Ca3Sc2(SeO3)6 in R-3c (T = 600 K) was studied in DFT (r2SCAN), where its phonon thermal conductivity in the a direction inside one 100 nm grain equals 1.1 W/m-K, its lattice thermal conductivity along the b axis within a single 100 nm grain equals 1.1 W/m-K and its phonon thermal conductivity in the c direction inside one 100 nm grain equals 0.82 W/m-K.

Conduction-band electrons in chalcopyrite BeSiAs2 was studied in r2SCAN with spin–orbit coupling, where its Seebeck coefficient (1e+18 cm⁻³ doping, 600 K) equals -593 uV/K, its Seebeck coefficient (1e+19 cm⁻³ doping, 600 K) equals -396 uV/K, its Seebeck coefficient (1e+20 cm⁻³ doping, 600 K) equals -209 uV/K and its Seebeck coefficient (1e+21 cm⁻³ doping, 600 K) equals -76 uV/K.

Y2Mo2O7 in I41/a was studied in PBEsol+U (remark: without LO-TO splitting), where its ω_max(Γ) equals 736 1/cm.

Ba2MgO3 in C2/c was studied in DFT (r2SCAN), where its maximum phonon wavenumber equals 682 1/cm, its maximum longitudinal phonon frequency at the Gamma point equals 682 1/cm, its mean vibrational frequency equals 255 1/cm, its Debye temperature Θ_D based on the mean phonon frequency ⟨ω⟩ equals 489 K, its max. phononic bandgap width equals 65 1/cm and its ZPE equals 47.4 meV/atom.